First-principles data

1. CaTa2O6 (P4/mmm, tetragonal): r²SCAN0 theoretical minimum direct energy gap 5.338 eV
2. C4H4I2ZnN2 (C2/c, monoclinic), constrained to the C4H4I2HgN2 lattice: DD-r²SCANH+SOC theoretical minimum direct energy gap 3.801 eV
3. TiSn2SSe5 (P3m1, trigonal), constrained to the HfSn2SSe5 lattice: DFT-HSE06 theoretical minimum direct energy gap 1.228 eV
4. MgZn2Hg2Te5 (Cm, monoclinic): WC theoretical minimum direct energy gap 0.589 eV
5. Zr3Pd4As4 (I-42m, tetragonal): DFT-r2SCAN theoretical minimum direct energy gap 0.962 eV
6. RuAl2 (Fddd), +2% biaxial strain in the (001) plane, other dimensions held: optB86b-vdW theoretical minimum direct energy gap 1.137 eV
7. CaSnCl4 (C2/m): DD-RSH-CAM theoretical minimum direct energy gap 5.000 eV
8. Rb2MgHgF6 (Fm-3m, cubic): TPSSh theoretical minimum direct energy gap 4.330 eV
9. beta-WO3 (Pbcn, orthorhombic), pressurized to 12 GPa: DFT-HSE06 theoretical minimum direct energy gap 3.031 eV [measured: WO3 (P21/c) at ambient pressure: smallest direct gap = 3.5 eV (direct optical gap, photoelectrochemical)]
10. Cd2Hg3Se5 (R3m): PBEsol0 theoretical minimum direct energy gap 0.667 eV
11. CaC4O4 (I4_1/amd, tetragonal): RS-DDH theoretical minimum direct energy gap 7.085 eV
12. NaInHfF6 (P312, trigonal): DFT-HSE06 theoretical minimum direct energy gap 5.193 eV
13. β-Y2NCl3 (C2/m, monoclinic): DFT-r2SCAN theoretical minimum direct energy gap 2.998 eV
14. CO2 (Pnma, orthorhombic), relaxed from Pnma: rVV10 theoretical minimum direct energy gap 6.355 eV
15. La2AgP2O (C2/m, monoclinic): rMS-RPBEl theoretical minimum direct energy gap 0.312 eV
16. triclinic CaGe2O5: evGW0@r²SCAN theoretical minimum direct energy gap 5.468 eV